Calculated properties

Task: estimate the harmonic transition-state theory on r²SCAN+rVV10//rev-vdW-DF2 result for CCN* ⟶ C2* + N* at the Ni-terminated (100) facet of δ-phase Ni2Si (lattice constants b < a < c) (remark: the same calculation in rev-vdW-DF2 missed its lab check on barriers).
Answer: lg(k_fwd/s⁻¹) at 200 °C -5.2, lg(k_fwd/s⁻¹) at 300 °C -2.1, lg(k_fwd/s⁻¹) at 400 °C 0.1 and log10 of the site-normalized backward rate constant in s⁻¹ at unit coverages, 300 °C -2.1

Q: What does harmonic transition-state theory on rev-vdW-DF2 give for the step in which adsorbed CH3C(CH)O and adsorbed O react to give adsorbed CH3C(C)O and adsorbed OH on Co(0001) (remark: this method missed its lab check on barriers)?
A: The lg(k_f/s⁻¹) at 200 °C, site-normalised, unit coverages is 0.9, the lg(k_f/s⁻¹) at 300 °C, site-normalised, unit coverages is 3.1, the lg(k_f/s⁻¹) at 400 °C, site-normalised, unit coverages is 4.6 and the log10 of the site-normalized backward rate constant in s⁻¹ at unit coverages, 300 °C is 6.2.

Task: estimate the harmonic transition-state theory on optB88-vdW//rev-vdW-DF2 result for the reaction Ir(EtCp)(cod)* → Ir(cyclo[CCH2CH2CHCHCH2CH2CH])(EtCp)* + H* on Ir(111) precovered with 3.7 NH per nm² (1.61 nm² cell, cod: 1,5-cyclooctadiene) (remark: the same calculation in rev-vdW-DF2 missed its lab check on clean surfaces' barriers; the search may have missed a lower arrangement of the layer; may be too fast, as any rise to the separated fragments isn't counted).
Answer: lg(k_fwd/s⁻¹) at 200 °C 6.9, lg(k_fwd/s⁻¹) at 300 °C 7.9 and lg(k_fwd/s⁻¹) at 400 °C 8.7

Q: What does harmonic transition-state theory on optB88-vdW//rev-vdW-DF2 give for the carbon-depositing step CCC* → C2* + C* on mixed aluminum/cobalt-terminated CoAl(110) (remark: the same calculation in rev-vdW-DF2 missed its lab check on barriers; the program warned about an electronic state)?
A: The lg(k_fwd/s⁻¹) at 200 °C is 0.0, the lg(k_fwd/s⁻¹) at 300 °C is 2.2, the lg(k_fwd/s⁻¹) at 400 °C is 3.8 and the log10 of the site-normalized backward rate constant in s⁻¹ at unit coverages, 300 °C is 2.7.

Q: What does harmonic transition-state theory on RPBE//rev-vdW-DF2 give for the step in which adsorbed WOF4 and adsorbed H react to give adsorbed WOF3 and adsorbed HF on W(110) (remark: the saddle is only one stage's, and another may be higher; a lower path, on which other bonds change too, may exist; DFT didn't follow the whole path)?
A: The lg(k_f/s⁻¹) at 200 °C, site-normalised, unit coverages is -9.6, the lg(k_f/s⁻¹) at 300 °C, site-normalised, unit coverages is -5.6, the lg(k_f/s⁻¹) at 400 °C, site-normalised, unit coverages is -2.8 and the log10 of the site-normalized backward rate constant in s⁻¹ at unit coverages, 300 °C is -1.0.

Q: What does harmonic transition-state theory on optB88-vdW//rev-vdW-DF2 give for the I-transfer step from adsorbed BHI to the Mo(110) surface, BHI* → BH* + I* (remark: the same calculation in rev-vdW-DF2 missed its lab check on barriers; no saddle, as the path falls straight to the products)?
A: The lg(k_fwd/s⁻¹) at 200 °C is 12.1, the lg(k_fwd/s⁻¹) at 300 °C is 12.1, the lg(k_fwd/s⁻¹) at 400 °C is 12.1 and the log10 of the site-normalized backward rate constant in s⁻¹ at unit coverages, 300 °C is 3.4.

Task: estimate the harmonic transition-state theory on rev-vdW-DF2 result for the reaction Pt(MeCp)(CH3)3* → Pt(CH3)3* + (MeCp)* on Pt(111) (remark: this method missed its lab check on barriers).
Answer: lg(k_fwd/s⁻¹) at 200 °C 8.1, lg(k_fwd/s⁻¹) at 300 °C 8.9, lg(k_fwd/s⁻¹) at 400 °C 9.5, log10 of the site-normalized backward rate constant in s⁻¹ at unit coverages, 300 °C -10.5 and log10 of the fraction of gas-phase collisions with the surface that lead to reaction at 300 °C 0.0

Task: estimate the harmonic transition-state theory on RPBE//rev-vdW-DF2 result for loss of a C atom from CCC* to the Ru(0001) surface, leaving C2* + C* (remark: only an estimate, as no saddle converged).
Answer: lg(k_fwd/s⁻¹) at 200 °C -1.3, lg(k_fwd/s⁻¹) at 300 °C 1.2, lg(k_fwd/s⁻¹) at 400 °C 3.0 and log10 of the site-normalized backward rate constant in s⁻¹ at unit coverages, 300 °C -0.9

Task: estimate the harmonic transition-state theory on r²SCAN+rVV10//rev-vdW-DF2 result for *IrH(PF3) → *Ir(PF3) + *H on the Al/Ir-terminated IrAl(110) facet (remark: the same calculation in rev-vdW-DF2 missed its lab check on barriers).
Answer: lg(k_fwd/s⁻¹) at 200 °C 9.2, lg(k_fwd/s⁻¹) at 300 °C 9.9, lg(k_fwd/s⁻¹) at 400 °C 10.5 and log10 of the site-normalized backward rate constant in s⁻¹ at unit coverages, 300 °C 11.2

Task: estimate the harmonic transition-state theory on RPBE//rev-vdW-DF2 result for F atom transfer from adsorbed SiF3 to the Si-terminated Mo5Si3(110) surface, leaving SiF2*.
Answer: lg(k_fwd/s⁻¹) at 200 °C 7.5, lg(k_fwd/s⁻¹) at 300 °C 8.4, lg(k_fwd/s⁻¹) at 400 °C 9.1 and log10 of the site-normalized backward rate constant in s⁻¹ at unit coverages, 300 °C 9.0

Q: What does harmonic transition-state theory on optB88-vdW//rev-vdW-DF2 give for the reaction cyclo[C(O)CCCHCHCHCHCH]* → CCCHCHCHCHCHCO* on Cu(111) (remark: the same calculation in rev-vdW-DF2 missed its lab check on barriers; a lower path, on which other bonds change too, may exist)?
A: The lg(k_fwd/s⁻¹) at 200 °C is -2.8, the lg(k_fwd/s⁻¹) at 300 °C is 0.0, the lg(k_fwd/s⁻¹) at 400 °C is 1.9 and the log10 of the reverse rate constant in s⁻¹ at 300 °C is 1.4.

Task: estimate the harmonic transition-state theory on rev-vdW-DF2 result for the elementary step Al(CH3)2ClF* + RuF4* → Ru(CH3)F4* + Al(CH3)ClF* on Al-terminated RuAl(100) (remark: this method missed its lab check on barriers; the barrier may be too low, as DFT didn't follow the whole path).
Answer: lg(k_f/s⁻¹) at 200 °C, site-normalised, unit coverages 1.0, lg(k_f/s⁻¹) at 300 °C, site-normalised, unit coverages 2.7, lg(k_f/s⁻¹) at 400 °C, site-normalised, unit coverages 4.0 and log10 of the site-normalized backward rate constant in s⁻¹ at unit coverages, 300 °C 5.3

Q: What does harmonic transition-state theory on rev-vdW-DF2 give for Rh(C2H4)_ads → Rh_ads + C2H4_ads on rhodium (111) (remark: this method missed its lab check on barriers)?
A: The lg(k_fwd/s⁻¹) at 200 °C is 6.8, the lg(k_fwd/s⁻¹) at 300 °C is 7.7, the lg(k_fwd/s⁻¹) at 400 °C is 8.3 and the log10 of the site-normalized backward rate constant in s⁻¹ at unit coverages, 300 °C is 10.9.

Q: What does harmonic transition-state theory on r²SCAN+rVV10//rev-vdW-DF2 give for Cl loss from cyclo[C(CH2CH3)(SiCl2)CHCHCHCH]* to the surface, giving cyclo[C(CH2CH3)(SiCl)CHCHCHCH]* + Cl*, on Ni/Si-terminated NiSi(111) (remark: the same calculation in rev-vdW-DF2 missed its lab check on barriers; the saddle has no imaginary mode on a rigid slab; the barrier may be too low, as DFT didn't follow the whole path)?
A: The lg(k_fwd/s⁻¹) at 200 °C is 10.6, the lg(k_fwd/s⁻¹) at 300 °C is 10.9 and the lg(k_fwd/s⁻¹) at 400 °C is 11.2.

Q: What does harmonic transition-state theory on RPBE//rev-vdW-DF2 give for the loss of the acac ligand from Al(acac)(CH3)* yielding Al(CH3)* + acac* on the Al/Ni termination of NiAl(110) (acac: acetylacetonate) (remark: DFT didn't follow the whole path)?
A: The lg(k_fwd/s⁻¹) at 200 °C is 1.0, the lg(k_fwd/s⁻¹) at 300 °C is 3.0, the lg(k_fwd/s⁻¹) at 400 °C is 4.4 and the log10 of the site-normalized backward rate constant in s⁻¹ at unit coverages, 300 °C is 8.3.

Q: What does harmonic transition-state theory on RPBE//rev-vdW-DF2 give for I atom transfer from adsorbed AlBrI2 to the Al-terminated Al3Ti(110) surface, leaving AlBrI*?
A: The lg(k_fwd/s⁻¹) at 200 °C is 12.1, the lg(k_fwd/s⁻¹) at 300 °C is 12.2, the lg(k_fwd/s⁻¹) at 400 °C is 12.2, the log10 of the site-normalized backward rate constant in s⁻¹ at unit coverages, 300 °C is 10.9 and the log10 of the fraction of gas-phase collisions with the surface that lead to reaction at 300 °C is 0.0.

Task: estimate the harmonic transition-state theory on rev-vdW-DF2 result for the reaction CHOH* → CH* + OH* on Mo/N-terminated β-Mo2N(001) (remark: this method missed its lab check on barriers; the program warned about an electronic state; the saddle has no imaginary mode on a rigid slab).
Answer: lg(k_fwd/s⁻¹) at 200 °C 11.2, lg(k_fwd/s⁻¹) at 300 °C 11.5 and lg(k_fwd/s⁻¹) at 400 °C 11.7

Q: What does harmonic transition-state theory on RPBE//rev-vdW-DF2 give for the reaction H2* → 2 H* on Si-terminated tetragonal MoSi2(112) precovered with 16.9 Si per nm² (1.24 nm² cell) (remark: the surface itself rearranges; the layer rearranges into a lower form than its reference; the layer has a lower arrangement that the search missed; counts from the reactant's rearranged layer)?
A: The lg(k_fwd/s⁻¹) at 200 °C is 3.5, the lg(k_fwd/s⁻¹) at 300 °C is 4.7, the lg(k_fwd/s⁻¹) at 400 °C is 5.5 and the log10 of the site-normalized backward rate constant in s⁻¹ at unit coverages, 300 °C is -3.6.

Task: estimate the harmonic transition-state theory on optB88-vdW//rev-vdW-DF2 result for Ir(CH2CHCH2)_ad → Ir(CH2CCH2)_ad + H_ad on IrSi (011) (Si-terminated, axes b < a < c) (remark: the same calculation in rev-vdW-DF2 missed its lab check on barriers; the barrier may be too low, as DFT didn't follow the whole path).
Answer: lg(k_fwd/s⁻¹) at 200 °C -0.6, lg(k_fwd/s⁻¹) at 300 °C 1.7, lg(k_fwd/s⁻¹) at 400 °C 3.3 and log10 of the site-normalized backward rate constant in s⁻¹ at unit coverages, 300 °C 8.4

Task: estimate the harmonic transition-state theory on rev-vdW-DF2 result for the reaction TaH* → Ta* + H* on N-terminated ε-TaN(10-11) (remark: this method missed its lab check on barriers).
Answer: lg(k_fwd/s⁻¹) at 200 °C 6.6, lg(k_fwd/s⁻¹) at 300 °C 7.8, lg(k_fwd/s⁻¹) at 400 °C 8.6 and log10 of the site-normalized backward rate constant in s⁻¹ at unit coverages, 300 °C 9.2

Task: estimate the harmonic transition-state theory on rev-vdW-DF2 result for the reaction Ru(C6H6)(chd)* → Ru(cyclo[CCHCHCHCHCH])(chd)* + H* on Ru/Si-terminated CsCl-type RuSi(110) (chd: 1,3-cyclohexadiene) (remark: this method missed its lab check on barriers; the barrier may be too low, as DFT didn't follow the whole path).
Answer: lg(k_fwd/s⁻¹) at 200 °C 8.1, lg(k_fwd/s⁻¹) at 300 °C 8.9, lg(k_fwd/s⁻¹) at 400 °C 9.4, log10 of the site-normalized backward rate constant in s⁻¹ at unit coverages, 300 °C -3.4 and log10 of the fraction of gas-phase collisions with the surface that lead to reaction at 300 °C -1.7

Q: What does harmonic transition-state theory on rev-vdW-DF2 give for Cl atom transfer from adsorbed MoOCl3 to the Si-terminated Mo3Si(110) surface, leaving MoOCl2* (remark: this method missed its lab check on barriers)?
A: The lg(k_fwd/s⁻¹) at 200 °C is 11.6, the lg(k_fwd/s⁻¹) at 300 °C is 11.9, the lg(k_fwd/s⁻¹) at 400 °C is 12.1, the log10 of the site-normalized backward rate constant in s⁻¹ at unit coverages, 300 °C is 9.4 and the log10 of the fraction of gas-phase collisions with the surface that lead to reaction at 300 °C is 0.0.

Q: What does harmonic transition-state theory on optB88-vdW//rev-vdW-DF2 give for CH3CHCH2_ads → CH3CHCH_ads + H_ads on aluminum-terminated theta-phase CuAl2(001) (remark: the same calculation in rev-vdW-DF2 missed its lab check on barriers)?
A: The lg(k_fwd/s⁻¹) at 200 °C is -0.3, the lg(k_fwd/s⁻¹) at 300 °C is 2.0, the lg(k_fwd/s⁻¹) at 400 °C is 3.7, the log10 of the site-normalized backward rate constant in s⁻¹ at unit coverages, 300 °C is 1.0 and the log10 of the fraction of gas-phase collisions with the surface that lead to reaction at 300 °C is -5.6.

Q: What does harmonic transition-state theory on rev-vdW-DF2 give for SiFI_ad → SiF_ad + I_ad on PtSi (011) (Si-terminated, axes b < a < c) (remark: this method missed its lab check on barriers)?
A: The lg(k_fwd/s⁻¹) at 200 °C is 11.9, the lg(k_fwd/s⁻¹) at 300 °C is 12.0, the lg(k_fwd/s⁻¹) at 400 °C is 12.1 and the log10 of the site-normalized backward rate constant in s⁻¹ at unit coverages, 300 °C is 8.1.

Q: What does harmonic transition-state theory on optB88-vdW//rev-vdW-DF2 give for the surface reaction ScCl* → Sc* + Cl* on the Al/Sc-terminated Al3Sc(111) surface (remark: the same calculation in rev-vdW-DF2 missed its lab check on barriers; the saddle has no imaginary mode on a rigid slab)?
A: The lg(k_fwd/s⁻¹) at 200 °C is 1.8, the lg(k_fwd/s⁻¹) at 300 °C is 3.7, the lg(k_fwd/s⁻¹) at 400 °C is 5.0 and the log10 of the site-normalized backward rate constant in s⁻¹ at unit coverages, 300 °C is 12.4.

Q: What does harmonic transition-state theory on optB88-vdW//rev-vdW-DF2 give for F atom transfer from adsorbed SiF2N(CH3)2 to the Si-terminated NiSi2(111) surface, leaving SiFN(CH3)2* (remark: the same calculation in rev-vdW-DF2 missed its lab check on barriers)?
A: The lg(k_fwd/s⁻¹) at 200 °C is 4.5, the lg(k_fwd/s⁻¹) at 300 °C is 5.9, the lg(k_fwd/s⁻¹) at 400 °C is 7.0 and the log10 of the site-normalized backward rate constant in s⁻¹ at unit coverages, 300 °C is 5.6.

Task: estimate the harmonic transition-state theory on rev-vdW-DF2 result for *Si3H8 → *SiH3SiHSiH3 + *H on the Co/Si-terminated CoSi(100) facet (remark: this method missed its lab check on barriers; an adsorbate has partly split; it probably has a faster way to split; no saddle was found on the path).
Answer: lg(k_fwd/s⁻¹) at 200 °C 11.0, lg(k_fwd/s⁻¹) at 300 °C 11.6 and lg(k_fwd/s⁻¹) at 400 °C 12.0